DFT results

[r2SCAN+rVV10] BaTiO3 perovskite, (110) epilayer, +2% equibiaxial strain, Cm symmetry, pseudocubic axes chosen so that a ≤ b (remark: this method missed its lab check; the cell is polar, so this may be a frozen ferroelectric's response; r2SCAN+rVV10 missed a lab check of how strain shifts anatase's soft mode): soft-mode frequency along a = 155 cm-1, soft-mode frequency along b = 155 cm-1, soft-mode frequency along c = 166 cm-1, soft-mode share of the ionic permittivity along a = 0.11, soft-mode share of the ionic permittivity along b = 0.11, soft-mode share of the ionic permittivity along c = 0.23
[r2SCAN+rVV10] CaZrO3 perovskite, (001) epitaxial film at a biaxial misfit strain of -1%, P21/m phase, pseudocubic axes chosen so that a ≤ b (remark: this method missed its lab check; r2SCAN+rVV10 missed a lab check of how strain shifts anatase's soft mode): soft-mode frequency along a = 199 cm-1, soft-mode frequency along b = 96 cm-1, soft-mode frequency along c = 126 cm-1, soft-mode share of the ionic permittivity along a = 0.17, soft-mode share of the ionic permittivity along b = 0.43, soft-mode share of the ionic permittivity along c = 0.16
[r2SCAN+rVV10] rutile TiO2 with 4 interstitial H and 1 Ti vacancy in 16 formula units, minimum-energy configuration among those sampled, fully optimized, C2/m symmetry, axes as in undistorted rutile, ordered a ≤ b (remark: this method missed its lab check; functionals disagree on whether it's polar; undoped rutile TiO2 comes out much too soft): soft-mode frequency along a = 72 cm-1, soft-mode frequency along b = 72 cm-1, soft-mode frequency along c = 51 cm-1, soft-mode share of the ionic permittivity along a = 0.25, soft-mode share of the ionic permittivity along b = 0.25, soft-mode share of the ionic permittivity along c = 0.60
[DFT (PBEsol)] TiO2 (anatase, 8 f.u.) with V on 2 of the Ti sites and N on 2 of the O sites, energetically preferred among sampled configurations, mechanically free, P21 structure, axes a ≤ b of the anatase parent cell (remark: the same calculation in r2SCAN+rVV10 missed its lab check; the cell is polar, so this may be a frozen ferroelectric's response): soft-mode frequency along a = 236 cm-1, soft-mode frequency along b = 236 cm-1, soft-mode frequency along c = 277 cm-1, soft-mode share of the ionic permittivity along a = 0.10, soft-mode share of the ionic permittivity along b = 0.10, soft-mode share of the ionic permittivity along c = 0.44
[r2SCAN+rVV10] (La, Al) co-substituted perovskite SrTiO3 (1 La on Sr sites and 1 Al on Ti sites per 4 formula units), zero-stress geometry in P2, lowest-energy atomic arrangement found, axes chosen so that apc ≤ bpc ≤ cpc (remark: this method missed its lab check; functionals disagree on whether it's polar; omits the quantum motion that keeps real SrTiO3 non-polar): soft-mode frequency along a = 37 cm-1, soft-mode frequency along b = 91 cm-1, soft-mode frequency along c = 149 cm-1, soft-mode share of the ionic permittivity along a = 0.26, soft-mode share of the ionic permittivity along b = 0.15, soft-mode share of the ionic permittivity along c = 0.16
[r2SCAN+rVV10] superlattice of alternating (110) layers of perovskite SrTiO3 and LaAlO3, 2/2 cation-layer repeat, stress σ = 0, SG P2/m, axes apc ≤ bpc (remark: this method missed its lab check; omits the quantum motion that keeps real SrTiO3 non-polar): soft-mode frequency along a = 156 cm-1, soft-mode frequency along b = 156 cm-1, soft-mode frequency along c = 157 cm-1, soft-mode share of the ionic permittivity along a = 0.26, soft-mode share of the ionic permittivity along b = 0.24, soft-mode share of the ionic permittivity along c = 0.69
[DFT-LDA] perovskite BaTiO3 with 2 La for Ba and 1 Ba vacancy in 8 formula units, lowest arrangement found, stress-free, space group Cm, pseudocubic axes a ≤ b ≤ c (remark: the same calculation in r2SCAN+rVV10 missed its lab check; functionals disagree on how polar it is; the cell is polar, so this may be a frozen ferroelectric's response): soft-mode frequency along a = 41 cm-1, soft-mode frequency along b = 41 cm-1, soft-mode frequency along c = 41 cm-1, soft-mode share of the ionic permittivity along a = 0.30, soft-mode share of the ionic permittivity along b = 0.46, soft-mode share of the ionic permittivity along c = 0.46
[r2SCAN+rVV10] perovskite SrTiO3 with 1 Cd for Sr in 8 formula units, stress-free, space group C2, pseudocubic axes a ≤ b ≤ c (remark: this method missed its lab check; functionals disagree on whether it's polar; the cell is polar, so this may be a frozen ferroelectric's response; omits the quantum motion that keeps real SrTiO3 non-polar): soft-mode frequency along a = 55 cm-1, soft-mode frequency along b = 55 cm-1, soft-mode frequency along c = 55 cm-1, soft-mode share of the ionic permittivity along a = 0.20, soft-mode share of the ionic permittivity along b = 0.20, soft-mode share of the ionic permittivity along c = 0.41